Crystal; Space group; Case; Functional; Formation energy per atom [eV atom⁻¹]; measured
Hf₃P₄; I4̄3d; -; r2SCAN+rVV10; -1.13; -
N₆Ti₃W; C2/m; -; r²SCAN; -1.25; -
In5AlO4; P-3m1; -; r²SCAN; -1.55; -
Li₆S₃Se; R3̄; -; r²SCAN; -1.25; -
CuInZr; F4̄3m; -; r²SCAN; -0.33; -
BaTiSe₃ (barium titanium selenide); Cmc2₁; -; r²SCAN; -1.76; -
La₂O₉Tc₃; C2/c; -; HSE06; -2.31; -
Co2V2O7; Fdd2; -; r2SCAN+U; -1.99; -
Sr12Ni4O19; Pmmm; -; r²SCAN; -2.41; -
HfInTe₅Y; Pm; -; r2SCAN+rVV10; -0.94; -
GaO₄Ru; I4₁md; -; r2SCANh; -1.47; -
OsNbO4; Pnc2; -; r²SCAN; -2.01; -
FeCuGa; Cmcm; -; r²SCAN; -0.04; -
GeMg₃O₅; P4/nmm; -; r²SCAN; -2.56; -
LiSn2N3; Cmc21; -; HSE06; 0.00; -
O₇Ta₂V; Pnna; -; r2SCAN+U+rVV10; -2.91; -
CO₂Ti₂; Cm; -; r2SCAN+rVV10; -2.26; -
KP3I4; P21/c; -; r2SCAN+rVV10; -0.42; -
Al₃GaO₆; R3; no spin; r²SCAN; -2.99; -
Ba3SrCu2Se4; P1; -; r²SCAN; -1.84; -
Ac3BiTe3; R3c; -; r2SCAN+rVV10; -1.77; -
monoclinic tridymite (silicon(IV) oxide); Cc; -; PBE0; -2.93; SiO2 (phase not stated): formation enthalpy -910.9 kJ/mol (298.15 K, solid)
Sb₂S₃ (diantimony trisulfide); R3̄m; -; r2SCAN+rVV10; -0.24; Sb2S3 (amorphous, orange): formation enthalpy -147.3 kJ/mol, or -0.3053 eV/atom (298 K)
Mg₃O₂; Immm; -; r²SCAN; -2.12; -
ice XI (dihydrogen monoxide); -; -; HSE06+D3; -1.10; H2O (ice, P63/mmc): formation enthalpy -70.4 kcal/mol (273 K, at 0 C, from gaseous H2 and O2)
Ni₂O₅W; P1̄; -; r2SCAN+rVV10; -1.80; -
CaCu₂O₄Zn; P4₂/mmc; -; r²SCAN; -1.52; -
LiAlTe₂ (lithium aluminum ditelluride); Pna2₁; -; HSE06; -0.86; -
CN₃P; P6₃/mmc; -; r2SCAN+rVV10; -0.15; -
FeCoAu2; P4/nmm; -; r²SCAN; 0.03; -
Al₂GeSb₂; P4̄2₁m; -; r2SCAN+rVV10; -0.16; -
Mg3Be2(CN2)5; C2/m; -; r²SCAN; -0.58; -